| formula | symmetry | theory | remark | formation energy referenced to the R-3m phases of InGeTe and InPbTe [meV per atom] |
|---|---|---|---|---|
| In4PbGe3Te4 | #8 | DFT (LDA) | doubtful: it includes the strain energy of another functional's geometry | -1.465 |